{"compound": "InGaZnO4 in the amorphous phase", "system": "Zn atom (bonded to 4 O; to 5 O without the defect; 3.74 Å from the defect) at an O vacancy with one H 4.2 Å away (charge -1; as H on metal; the missing O was bonded to 2 In, 1 Ga and 1 Zn; the metals nearest to the vacant site are In at 1.6 Å, In at 2.0 Å, Zn at 2.2 Å, Ga at 3.3 Å and Ga at 3.4 Å)", "method": "r2SCAN", "remark": "not checked against measurements; a learned potential made the glass; metals trap two of the electrons, and in HSE06 such forms are almost never as stable as charge +1; without the cell's charged background, about 0.2 eV higher per unit of positive charge; with the core hole its sign may differ", "initial-state Zn 1s core-level binding energy shift relative to the Zn average in the defect-free film [eV]": 0.00, "initial-state Zn 1s core-level shift (CLS) from the same atom's binding energy in the pristine structure [eV]": -0.02}
{"compound": "amorphous oxide with a metal composition of In:Ga:Zn = 1:3:6", "system": "Zn atom (neighbours O at 1.91, 1.98, 2.01 and 2.04 Å; nearest metal Ga at 2.87 Å; 2.41 Å from the defect) at interstitial H (charge +1; as a hydroxyl; nearest metals Zn at 2.4 Å, Zn at 2.4 Å, Zn at 2.5 Å, In at 2.8 Å and Ga at 2.8 Å)", "method": "r2SCAN", "remark": "not checked against measurements; a learned potential made the glass; includes a lasting rearrangement of the glass; without the cell's charged background, about 0.2 eV higher per unit of positive charge; with the core hole its sign may differ", "initial-state Zn 1s core-level binding energy shift relative to the Zn average in the defect-free film [eV]": 0.19, "initial-state Zn 1s core-level shift (CLS) from the same atom's binding energy in the pristine structure [eV]": 0.42}
{"compound": "Ga-Zn-O in the amorphous phase (Ga:Zn at. ratio 1:2)", "system": "Zn atom (bonded to 4 O; 3.62 Å from the defect) at an O vacancy (charge +2; the missing O was bonded to 3 Zn; nearest metals Zn at 2.1 Å, Zn at 2.7 Å, Zn at 2.7 Å, Ga at 3.2 Å and Zn at 3.3 Å)", "method": "r2SCAN", "remark": "not checked against measurements; a learned potential made the glass; includes a lasting rearrangement of the glass; without the cell's charged background, about 0.2 eV higher per unit of positive charge; with the core hole its sign may differ", "initial-state Zn 1s core-level binding energy shift relative to the Zn average in the defect-free film [eV]": -0.05, "initial-state Zn 1s core-level shift (CLS) from the same atom's binding energy in the pristine structure [eV]": 0.51}
{"compound": "amorphous oxide with a metal composition of In:Ga:Zn = 2:1:3", "system": "Zn atom (bonded to 5 O; 3.64 Å from the defect) at interstitial H (charge +1; as a hydroxyl; nearest metals In at 2.5 Å, Zn at 2.6 Å, In at 2.6 Å, Zn at 2.7 Å and Zn at 2.8 Å)", "method": "r2SCAN", "remark": "not checked against measurements; a learned potential made the glass; without the cell's charged background, about 0.2 eV higher per unit of positive charge; with the core hole its sign may differ", "initial-state Zn 1s core-level binding energy shift relative to the Zn average in the defect-free film [eV]": 0.01, "initial-state Zn 1s core-level shift (CLS) from the same atom's binding energy in the pristine structure [eV]": 0.05}